compound  system  functional  remark  lower limit of log10 of the uptake rate on Cl-terminated Si over that on SiO2 (400 °C)  lower limit of log10 of the uptake rate on Cl-terminated Si over that on SiO2 (500 °C)  lower limit of log10 of the uptake rate on Cl-terminated Si over that on SiO2 (600 °C)  upper limit of log10 of the uptake rate on Cl-terminated Si over that on SiO2 (400 °C)  upper limit of log10 of the uptake rate on Cl-terminated Si over that on SiO2 (500 °C)  upper limit of log10 of the uptake rate on Cl-terminated Si over that on SiO2 (600 °C)
Si(100)-(2×1):Cl with one Cl per dimer atom versus amorphous SiO2 with 4.1 OH nm⁻²  initial uptake of AsH3 with no inhibitor, at 10 Pa precursor  transition-state theory on r²SCAN+rVV10 (no better than guessing on published processes)  this method missed its lab check on sticking probabilities; first steps on ideal surfaces, not a film's selectivity; one patch of a glass that a learned potential made; the limits are for a further step that takes 1 s or no time; the slab has a lower form; this approach missed its lab check on selectivity  5.7  4.9  4.2  9.6  8.3  7.3